{"formula": "m-hafnium(IV) oxide", "case": "Se_O defect, O site in a shell of 3 Hf, mean radius 2.08 Å, charge states 0 and -1 with net moments of 0 μB and 1 μB respectively", "xc": "HSE06 + one-dimensional multiphonon theory", "remark": "from an extrapolated curve; near or past the s-wave limit, so it only shows fast capture; such values missed their lab check badly, and real capture can be far faster", "electron trapping cross-section at 300 K, direct multiphonon mechanism, trap charge 0 before capture [cm²]": 2.8e-15, "electron trapping cross-section at 150 K, direct multiphonon mechanism, trap charge 0 before capture [cm²]": 1.2e-15, "electron trapping cross-section at 450 K, direct multiphonon mechanism, trap charge 0 before capture [cm²]": 4.5e-15, "Cn (300 K, direct multiphonon capture, defect charge q = 0 before capture) [cm³/s]": 2.6e-08, "Ea of the electron capture cross section around 300 K, defect initially in charge state 0 [eV]": 0.03}
{"formula": "gaseous WO⁻", "case": "quartet, anion of: tungsten monoxide", "xc": "ωB97M-V//ωB97X-D3(BJ)", "remark": "the doublet is spin-contaminated, so the true gap may differ much", "electronic energy of the doublet relative to the quartet [eV]": 0.40}
{"formula": "cubic ruthenium monoaluminide", "sg": "Pm3̄m", "case": "step running along the [11̄0] direction on the (110) facet, unreconstructed single-layer step, vicinal (3 3 1̄) surface, terrace width 8.9 Å, second most stable edge termination in PBEsol at mid-range chemical potentials, lowest-coordinated atom Ru (CN 7), deficit of 0.5 Al atoms per period relative to bulk and terraces, for the Al atom with CN 9 (cutoff 3.09 Å)", "xc": "PBEsol", "displacement u⊥ from the bulk lattice site (normal to the vicinal plane, positive outwards) [Å]": 0.01, "mean bond strain with respect to the bulk crystal [%]": -0.6}
{"formula": "conversion of HF and SiHF(OH)₂ to SiF₂(OH)₂ and H₂ in an aqueous medium", "case": "in pure water, 1 M undissociated molecules, continuum solvation only", "xc": "ωB97M-V/C-PCM//B3LYP-D4", "remark": "checked against only a few measurements", "ΔG_rxn at 25 °C [kJ/mol]": -120.5}
{"formula": "the reaction Rh(CH3CH(CH2)CH3)F5* → Rh(CH3C(CH2)CH3)F5* + H* on Al/Rh-terminated RhAl(110)", "xc": "harmonic transition-state theory on optB88-vdW//rev-vdW-DF2", "remark": "the same calculation in rev-vdW-DF2 missed its lab check on barriers; only an estimate, as no saddle converged; a reactant or product has no intact minimum", "log10 of the reverse rate coefficient in s⁻¹ per surface site at 300 °C, for unit coverages of the reacting species": 3.4}
{"formula": "surface decomposition of CH₃C(CH)CH₂* to CH₃C(C)CH₂* + H* on the Al termination of Al₃Ta(110)", "xc": "rev-vdW-DF2", "remark": "not checked against measurements", "ΔE_rxn (species adsorbed separately) [eV]": 0.35}
{"formula": "isolated Ir adatom at an Mn-alloyed B-type step edge on Ir(111) (Mn in alternate edge sites)", "xc": "transition-state theory on r²SCAN+rVV10 with PBEsol's prefactor", "remark": "this method missed its lab check on barriers; the adatom is metastable, as it's lower once it enters or rearranges the surface; the added element's arrangement is assumed", "hop-over (roll-over) step-descent rate per path at 25 °C [s⁻¹]": 6.5e-07, "hop-over (roll-over) step-descent rate per path at 100 °C [s⁻¹]": 0.0034, "hop-over (roll-over) step-descent rate per path at 250 °C [s⁻¹]": 58, "hop-over (roll-over) step-descent rate per path at 400 °C [s⁻¹]": 13000}
{"formula": "bare Ru(0001)", "case": "Si atom (bonded to N and 3 C) of intact adsorbed trimethyl(pyrrolidino)silane, coverage 0.99 per nm²", "xc": "r²SCAN ΔSCF on r²SCAN+rVV10 geometries", "remark": "not checked against measurements", "initial-state part of the Si 2p3/2 shift (relative to Si bonded to N and 3 C in gaseous SiMe3(NC4H8), after adding the adsorbate-free surface's work function) [eV]": 2.27}
{"formula": "neutral Ne atom interacting with a neutral Cr atom in vacuum", "case": "lowest electronic state found, unrestricted calculation", "xc": "scalar-relativistic r²SCAN", "mean-square total spin ⟨S²⟩ at a distance of 0.4 Å": 0.00, "mean-square total spin ⟨S²⟩ at a distance of 0.45 Å": 0.00, "mean-square total spin ⟨S²⟩ at a distance of 0.5 Å": 0.00, "mean-square total spin ⟨S²⟩ at a distance of 0.6 Å": 0.00, "mean-square total spin ⟨S²⟩ at a distance of 0.7 Å": 0.00, "mean-square total spin ⟨S²⟩ at a distance of 0.8 Å": 0.00}
{"formula": "2H-WS2 (P63/mmc) with As on 2.08% of the S sites (7.7×10²⁰ cm⁻³)", "case": "bulk layered crystal, periodic array of neutral dopants, at the undoped r2SCAN+rVV10 lattice, no spin-orbit coupling", "xc": "TASK on r²SCAN+rVV10 geometries", "remark": "not checked against measurements", "valence band maximum relative to the Fermi level [eV]": 0.419, "E_CBM − EF [eV]": 1.719}
{"formula": "diamond (carbon)", "case": "Cᵢ defect, charge +1, spin 1/2, about D2 symmetry, nucleus: C with 4 C at 1.51 to 1.55 Å, 2.19 Å from the atom with the most spin, mean of 4 alike", "xc": "HSE06", "smallest-magnitude principal component of the carbon-13 HFC tensor [MHz]": 8.85, "principal ¹³C hyperfine coupling constant of intermediate magnitude [MHz]": 9.34, "largest-magnitude principal component of the carbon-13 HFC tensor [MHz]": 11.6, "core-polarization contribution to the ¹³C isotropic hyperfine coupling constant [MHz]": 0.28}
{"formula": "F-terminated amorphous SiO₂ (4.1 F nm⁻²)", "case": "C atom (in C4H8O; bonded to 3 H and C) of reacted butanal (inserted into a surface Si-O bond), adsorbed at an areal density of 0.69/nm²", "xc": "PBEsol ΔSCF on r²SCAN+rVV10 geometries", "remark": "its lab check passed, but had no case like this; one small patch, and a learned potential made the glass; the surface is metastable, as it has a lower form; other products may be lower", "C 1s core-level binding energy (CLBE, from the surface's pre-adsorption vacuum level, aligned to one measured peak) [eV]": 290.51}